First-principles data

Q: What does r²SCAN+rVV10 with HSE06 band edges give for Zn_Te in Zn3BeTe4 (space group I-42m, no. 121)?
A: The emission linewidth at 300 K for hole capture by the -1 charge state is 0.29 eV.

Q: What does r²SCAN with HSE06 band edges give for Ga_Ag in Ag2GaAlS4 (space group I-4, no. 82) (Wyck. 2a, frac. coords. 0 0 0) (remark: further charges may be stable)?
A: The emission linewidth at 300 K for hole capture by the +1 charge state is 0.47 eV.